PBEsol + Boltzmann transport predicts that single Cl adsorbate per surface cell on the (110) surface of CsCl-type RuSi (96 Å² surface cell) (remark: the same calculation in r2SCAN missed its lab check on pure metals; a wider cell would probably scatter more) has a diffuseness 1 - p of electron scattering (share of drift momentum lost, 0 if specular) of 0.304, an added resistivity times thickness per surface of a thick film (averaged over current directions) of 9.43 μΩ cm nm, an added resistivity times thickness per surface of a thick film (current along [001]) of 5.03 μΩ cm nm, an added resistivity times thickness per surface of a thick film (current along [1-10]) of 13.83 μΩ cm nm, a diffuse-scattering cross-section per defect of 4.5 Å² and a rise in resistivity times thickness over the clean surface's, scaled to one defect per nm² of 1.41 μΩ cm nm.

rev-vdW-DF2 gives the CH$_{3}$C(CH$_{2}$)$_{2}$NH$_{2}$ adsorbate on the mixed molybdenum/nitrogen termination of beta-Mo$_{2}$N(001) a net Bader charge on the adsorbate of -0.75 e, a work function change on adsorption (one adsorbate per 1.08 nm²) of -0.56 eV and a highest harmonic wavenumber of the adsorbate of 3381 cm-1.

r²SCAN with half a core hole gives an O atom (neighbours Zn at 1.97 Å (which has 4 O), Zn at 1.99 Å (4 O), Zn at 2.01 Å (5 O), Zn at 2.02 Å (4 O)) in amorphous In-Zn-O with In:Zn = 1:3 (defect-free, quenched sample 3, 1 eV broadening, energy scale calibrated to ZnO's measured peak) (remark: not checked against measurements; a learned potential made the glass) a peak cross-section of the O K-edge absorption (1st of 4 peaks) of 0.90 Mb, a peak cross-section of the O K-edge absorption (2nd of 4 peaks) of 1.04 Mb, a peak cross-section of the O K-edge absorption (3rd of 4 peaks) of 0.77 Mb and a peak cross-section of the O K-edge absorption (4th of 4 peaks) of 0.47 Mb.

r²SCAN+rVV10 gives NaCl-type AlN with 12.5% Ca and 12.5% Ti substitution on the cation sublattice (stress-free, one quasi-random Al36Ca6Ti6N48 cell) a mean Bader charge of Al of 2.52 e, a mean Bader charge of Ti of 2.09 e, a mean Bader charge of Ca of 1.37 e and a mean Bader charge of N of -2.33 e.

r²SCAN+rVV10 gives w-AlN:Y with Y at 8.33% of cation sites ((0001) film at +2% biaxial strain, one quasi-random Al44Y4N48 cell, single domain) (remark: this method missed its lab check) a piezoelectric constant d33,f of a clamped film (along its normal) of 7.42 pm/V.

r²SCAN+rVV10 predicts that MoOCl$_{4}$/Ir(111), clean surface (coverage 0.98 per nm², intact) (remark: partly dissociated, with a bond stretched by over 18%; at best metastable, as a reacted form is lower in r2SCAN+rVV10) has a deformation energy of the surface of 0.31 eV, a deformation energy of the adsorbate of 4.09 eV, an interaction energy of the deformed adsorbate and surface of -7.85 eV, a nonlocal dispersion term of the adsorption energy of -0.92 eV, a zero-point energy change on adsorption of 0.02 eV and a highest harmonic wavenumber of the adsorbate of 759 cm-1.

r²SCAN+rVV10 gives trimethyl(pyrrolidino)silane adsorbed on Si(100)-(2×1), with one Cl on each dimer atom (coverage 0.85 per nm², intact) a shortest nonbonded distance from adsorbate N to surface Cl of 3.15 Å.

transition-state theory on r²SCAN+rVV10 predicts that the reaction N-H* + SnCl4 → N-SnCl3* + HCl on amorphous Si3N4 with 4.3 NH2 and 4.3 NH per nm² (1.16 nm² cell, gas at 10 Pa) (remark: not checked against measurements; its edge-sharing tetrahedra may be unusually reactive; one patch of a glass that a learned potential made; the slab has a lower form) has a Arrhenius activation energy of desorption of the gaseous product (250 °C) of 0.34 eV, a log10 of the prefactor of desorption of the gaseous product in s⁻¹ (250 °C) of 14.8 and a log10 of the rate constant of desorption of the gaseous product in s⁻¹ (250 °C) of 11.6.